Simulation summary

Formula, Space group, System, Theory, Result
hcp Sc, P63/mmc, "(0001) surface, 10.3 Å film", PET-OMAD-S (machine-learned potential), surface formation energy 1.2 J m-2
Zr3NbC4, R-3m, -, optB86b-vdW, DOS near EF (about ±0.4 eV) 0.252 states/eV per atom